Simulation summary

CuAu3 (I4/mmm, #139) | LAK (remark: doubtful: it includes the strain energy of another functional's geometry) | structural energy difference relative to the Pm-3m form: 1.37 meV per atom
simple cubic Si, input structure in space group R-3m | DFT (r2SCAN) (remark: doubtful: it includes the strain energy of another functional's geometry) | structural energy difference relative to the Pm-3m form: 2.02 meV per atom
UAs (P63/mmc, #194), starting prototype: NiAs | r2SCAN+SOC (remark: doubtful: it includes the strain energy of another functional's geometry) | structural energy difference relative to the Pm-3m form: 74.85 meV per atom
FeNi3 (Pmmm, #47) | DFT (r2SCAN) | structural energy difference relative to the Pm-3m form: 57.69 meV per atom | Poisson's ratio (Voigt–Reuss–Hill average): 0.302 | isotropic aggregate V_P: 6.138 km s⁻¹ | polycrystalline transverse sound velocity: 3.271 km s⁻¹ | θ_D from elastic constants: 491.4 K [experimental value: FeNi3 (phase not stated): Debye temperature = 400 K (calorimetric, approximate value, specific heat)]
cubic perovskite MgCsF3, input structure in space group P4/mbm | RPA@r2SCAN | structural energy difference relative to the Pm-3m form: -0.05 meV per atom
Ni3Al (I4/mmm) | rSCAN (remark: doubtful: it includes the strain energy of another functional's geometry) | structural energy difference relative to the Pm-3m form: 51.82 meV per atom
HfPbS3 (R3m, #160) | AM05 (remark: doubtful: it includes the strain energy of another functional's geometry) | structural energy difference relative to the Pm-3m form: -121.7 meV per atom
LaSb (P4/mmm) | RPA@r2SCAN | structural energy difference relative to the Pm-3m form: -90.14 meV per atom